First-principles data

| formula | symmetry | case | method | remark | result |
|---|---|---|---|---|---|
| rhombohedral TlBaPbBiAsF5 | #160 | - | hybrid DFT (HSE06) | - | calculated minimum direct band gap 0.97 eV |
| hexagonal Zr-Be-Al compound ZrBeAl | #187 | - | r2SCAN+rVV10 | - | plasma frequency anisotropy ωp,mid/ωp,max along the principal axes 0.54; planar-surface αs 49 %; visible light transmission (VLT) at 10 nm film thickness 29 %; plasmonic quality factor −ε1/ε2 at 633 nm 0.00; reflectivity R(λ = 633 nm) 49 %; variation of reflectance R with polarisation at 633 nm 11 points |
| monoclinic dysprosium titanium niobium oxide DyTiNbO6 | #14 | - | DFT (r2SCAN) | - | crystal density 6.29 g/cc; energy relative to competing phases 11 meV/atom |
| Mg3WN4 | Pmn21 | - | DFT (r2SCAN) | - | static relative permittivity 8.8 |
| YCoGe | P4/nmm | double counting: fixed, bands: r2scan, kelvin: 600 | r2SCAN+DMFT at 600 K with a fixed double counting | - | relative resistivity variation (assumed scattering rate 1/τ → 0.1/τ) 68 % |
| orthorhombic calcium zinc oxide CaZn3O4 | #31 | - | a switching path (energies and Berry phases in r2SCAN) | - | intrinsic coercive field 10.8 MV/cm |
| trigonal Mg3Zn3Mn2Mo7ON14 | #156 | - | DFT (r2SCAN) | - | bulk elastic modulus 261 GPa |
| monoclinic magnesium aluminum titanium oxide MgAl2Ti3O10 | #8 | (101) face | DFT (r2SCAN) | - | surface formation energy 1.04 J m-2 |
| NaLiMg(O2)2 | Imma | - | r2SCANh | without LO-TO splitting | ω_max(Γ) 896 1/cm |
| Cu2GeO3 | P-1 | temperature: 300 | DFT (r2SCAN) | - | max. principal κL (300 K, BTE, r2SCAN) 16.41 W m⁻¹ K⁻¹; isotopically pure average lattice thermal conductivity at 300 K (r2SCAN, BTE) 11.45 W m⁻¹ K⁻¹; four-phonon contribution to the total scattering rate of heat-carrying phonons at 300 K (BTE, r2SCAN) 13.4 %; phonon mean-free-path at a normalised accumulated thermal conductivity of 0.5 at 300 K (Peierls–Boltzmann equation, r²SCAN) 64.3 nm; lattice thermal conductivity along the a axis at 300 K from the Boltzmann transport equation with r2SCAN 11.31 W m⁻¹ K⁻¹; lattice thermal conductivity along the b axis at 300 K (BTE, r2SCAN) 16.30 W m⁻¹ K⁻¹ |
| orthorhombic Sc2TeS2 | #71 | temperature: 300, bands: hse06, carriers: electrons, doping: 19 | derived from AMSET without the carriers' screening of phonons (r2SCAN's bands fitted to HSE06's, with spin-orbit coupling), and from the phonons' Boltzmann equation (r2SCAN+rVV10) | - | maximum n-type thermoelectric figure of merit at 300 K using the computed κL 0.02 |
| Li2La2Se3 | R-3m | - | r2SCAN+rVV10 | - | crystal density 5.26 g/cc; energy relative to competing phases 19 meV/atom; cohesion energy 4.71 eV atom⁻¹; D(EF) 0.28 per eV per atom |
| Ni7Fe2S8 | R-3m | - | DFT (r2SCAN) | - | total magnetic moment per atom 0.00 μB per atom |
| cubic Zn4Be3Si3O13 | #218 | (211) face | DFT (r2SCAN) | - | surface formation energy 1.06 J m-2 |
| hexagonal ErHSe | #187 | - | TASK | 4f levels left out | calculated Eg 2.72 eV |
| YCuAsO | P4/nmm | wavelength: 1064, thickness: 10 | DFT (r2SCAN) | - | a* (+ red, − green) -10; yellowness (b*) -5; chroma 11; planar-surface αs 57 %; visible light transmission (VLT) at 10 nm film thickness 70 %; spectral width of the hyperbolic region 0.66 eV |
| orthorhombic CuBe2BS4 | #62 | - | r2SCAN+rVV10 | - | ΔEf -0.78 eV atom⁻¹ |
| ilmenite-type ZnTiO3 | - | - | r2SCANh | - | high-frequency dielectric constant 4.94; lowest optical phonon frequency at Γ 140 1/cm; highest zone-centre vibrational frequency including the LO shift 786 1/cm |
| cubic nickel chromium oxide Ni6CrO8 | #225 | - | r2SCAN+U | - | shear modulus of elasticity 90 GPa; tensile modulus 232 GPa |
| orthorhombic CdZnTeI2 | #44 | - | DFT (r2SCAN) | - | crystal density 4.94 g/cc; energy relative to competing phases 21 meV/atom; cohesion energy 2.11 eV atom⁻¹ |
| orthorhombic potassium copper cadmium telluride KCuCdTe2 | #62 | temperature: 300 | Boltzmann equation in PET-MAD, on a structure that the potential relaxed and DFT didn't | - | average fractional linewidth Γ/ω at T = 300 K from the phonon BTE with an ML potential 18.54 % |
| KCaGaNF | P4/nmm | - | DFT (r2SCAN) | - | crystal density 3.60 g/cc; energy relative to competing phases 61 meV/atom; cohesion energy 3.92 eV atom⁻¹; D(EF) 0.09 per eV per atom |
| triclinic Na4Cu2TiSnO8 | #2 | - | r2SCAN+U | - | ΔEf -1.91 eV atom⁻¹ |
| PtVB5As2P4O26 | P2 | - | DFT (r2SCAN) | - | shear modulus of elasticity 36 GPa; tensile modulus 89 GPa |